DFT results

With r2SCAN+rVV10, we obtain for CeTlBr₆ (R-3) a site-resolved magnetic moment (Tl) of 0.17 μ_B, a site-resolved magnetic moment (Ce) of 0.35 μ_B and a site-resolved magnetic moment (Br) of 0.04 μ_B.

Calculations on Ir₂RhBa₈ (C2/m) with r2SCAN+rVV10 yield a site-resolved magnetic moment (Rh) of 0.08 μ_B.

Calculations on In₃Rh₃Mg (R-3m) with r²SCAN yield a site-resolved magnetic moment (Rh) of 0.16 μ_B.

With r2SCAN+U, we obtain for MoRa₂F₈ (C2/m) a site-resolved magnetic moment (Mo) of 1.08 μ_B.

With r²SCAN, we obtain for WV₄S₈ (P6₃/mmc) a site-resolved magnetic moment (W) of 0.97 μ_B.

With r2SCAN+U, we obtain for CuMn2O4 (Imma) a site-resolved magnetic moment (Cu) of -0.33 μ_B.

Calculations on FeZrSi (P4/nmm) with r²SCAN yield a site-resolved magnetic moment (Zr) of -0.05 μ_B and a site-resolved magnetic moment (Fe) of 2.58 μ_B.

With r²SCAN, we obtain for LaAmS3 (Pnma) a site-resolved magnetic moment (Am) of 5.88 μ_B.